First-principles data

According to RPBE, a 6-atom Mo cluster on TiN(111) capped by 1 ML O occupying the N sites of the following layer (lowest-energy structure found, unreacted with the surface) (remark: the same calculation in r2SCAN+rVV10 missed its lab check; an idealized termination) has a cluster binding energy per atom vs. separated adatoms on the surface (positive = bound) of 0.95 eV, an energy required to detach a single atom from the cluster onto the bare surface as an isolated adatom of 1.47 eV, an E_f/atom, referenced to the bulk metal of 2.19 eV, an energy released per atom on forming the adsorbed cluster from free gas-phase atoms (positive if exothermic) of 3.46 eV, an E_frag (4 + 2 atoms, fragments adsorbed) of 2.71 eV and an E_frag (3 + 3 atoms, fragments adsorbed) of 2.61 eV.
At the rev-vdW-DF2 level, the clean GaAs(110) surface with an adsorbed Cu_2 cluster (lowest-energy structure found, unreacted with the surface) (remark: the same calculation in r2SCAN+rVV10 missed its lab check; an atom lies within the surface; a cluster reacted with the surface in this method) shows a cluster binding energy per atom vs. separated adatoms on the surface (positive = bound) of 0.57 eV, an energy required to detach a single atom from the cluster onto the bare surface as an isolated adatom of 1.14 eV, an E_f/atom, referenced to the bulk metal of 0.94 eV and an energy released per atom on forming the adsorbed cluster from free gas-phase atoms (positive if exothermic) of 2.66 eV.
According to DFT-PBEsol, Mg_5 cluster on the clean α-Al2O3(0001) surface (lowest-energy structure found, unreacted with the surface) (remark: the same calculation in r2SCAN+rVV10 missed its lab check) has a cluster binding energy per atom vs. separated adatoms on the surface (positive = bound) of 0.40 eV, an energy required to detach a single atom from the cluster onto the bare surface as an isolated adatom of 0.71 eV, an E_f/atom, referenced to the bulk metal of 0.02 eV, an energy released per atom on forming the adsorbed cluster from free gas-phase atoms (positive if exothermic) of 1.70 eV and an E_frag (3 + 2 atoms, fragments adsorbed) of 0.83 eV.
According to r²SCAN+rVV10, the clean NiAl(110) surface with an adsorbed Cu_5 cluster (lowest-energy structure found, unreacted with the surface) (remark: this method missed its lab check) has a cluster binding energy per atom vs. separated adatoms on the surface (positive = bound) of 0.20 eV, an energy required to detach a single atom from the cluster onto the bare surface as an isolated adatom of 0.38 eV, an E_f/atom, referenced to the bulk metal of 0.47 eV, an energy released per atom on forming the adsorbed cluster from free gas-phase atoms (positive if exothermic) of 3.66 eV and an E_frag (3 + 2 atoms, fragments adsorbed) of 0.56 eV.